Computed values

Q: What does HSE06-D3(BJ)//r²SCAN+rVV10 give for the reaction [C4H9O3P]H* + Ru(EtCp)2 → [C4H9O3P]Ru(EtCp)* + EtCpH (Ru(EtCp)2 = bis(ethylcyclopentadienyl)ruthenium) at a full inhibitor layer of butylphosphonic acid (bound by BuPO3H2 + OH* → PC4H10O3* + H2O; 3.4 per nm²) on amorphous SiO2 with 4.1 OH per nm² (1.45 nm² cell) (remark: not checked against measurements; from a constrained structure, not a true saddle; one patch of a glass that a learned potential made; the slab has a lower form)?
A: The transition-state energy referenced to the reactants at infinite separation is 2.41 eV and the activation barrier from the adsorbed state is 3.27 eV.